MgHg2Be2S5 in Imm2 by r2SCAN → volume 20.2 Å³/atom